Simulation summary

- CuPdSr (No. 62), (102) surface plane: r²SCAN surface energy 0.85 J/m2
- InCoHf2 (No. 225), (111) surface plane: r2SCAN+rVV10 surface energy 1.91 J/m2
- AuCu3-type Ga3Sc, (100) surface plane: r²SCAN surface energy 1.07 J/m2
- Ni5Th2B4 (No. 12), (111) surface plane, ISPIN = 1: r²SCAN surface energy 2.02 J/m2